Al(C2H5)Cl(a) → AlCl(a) + C2H5(a), RuAl(110), Al/Ru termination / optB88-vdW//rev-vdW-DF2 (remark: this method puts whole depositions too far uphill) / reaction energy (each species adsorbed separately) -0.07 eV
TiO2 in the amorphous state, reaction Ti-O + H2S → Ti-SH + H-O of one molecule with one Ti-O bond, at one 1.94 Å bond picked as typical, with the attacked Ti bonded to 6 O, and the leaving O to 3 Ti at angles of 113° and 134° to the bond / rev-vdW-DF2 on r2SCAN+rVV10 geometries (remark: the same calculation in r2SCAN+rVV10 missed its lab check on reaction energies; a learned potential made the glass; other bonds change too; the search is unsure in glasses with a metal; the molecule splits at another bond first) / reaction energy (from the free gas and the empty glass, negative if favourable) 1.75 eV